DFT results

Ni, opposite spins on successive (111) layers | LDA (remark: doubtful: it includes the strain energy of another functional's geometry) | E − E(FM start) 43.00 meV per Ni atom